Compound	Symmetry	Theory	Density of states within about 0.2 eV of the Fermi level [states/eV per atom]
Zr3Ti3MgSe2	P-62m	rev-vdW-DF2	0.511